Simulation summary

OH-terminated amorphous SiO2 (4.1 OH nm⁻²), reaction O-H* + MoCl5 → O-MoCl4* + HCl at a full inhibitor layer of ethanol (bound by EtOH + OH* → C2H5O* + H2O; 3.4 per nm²), 1.45 nm² periodic slab model; r2SCAN+rVV10 (remark: one patch of a glass that a learned potential made; the slab has a lower form); reacting H–Cl bond distance at the saddle point: 1.46 Å; reacting Mo–O bond distance at the saddle point: 2.03 Å; reacting O–H bond distance at the saddle point: 1.33 Å; reacting Mo–Cl bond distance at the saddle point: 2.60 Å
amorphous Al2O3 with 7.2 OH per nm², reaction O-H* + MoCl5 → O-MoCl4* + HCl at a full inhibitor layer of acetylacetone (enol) (bound by Hacac + OH* → C5H7O2* + H2O; 3.6 per nm²), less one molecule per cell,, 1.11 nm² cell; r2SCAN+rVV10 (remark: one patch of a glass that a learned potential made; the slab has a lower form); reacting H–Cl bond distance at the saddle point: 1.62 Å; reacting Mo–O bond distance at the saddle point: 1.78 Å; reacting O–H bond distance at the saddle point: 1.15 Å; reacting Mo–Cl bond distance at the saddle point: 2.98 Å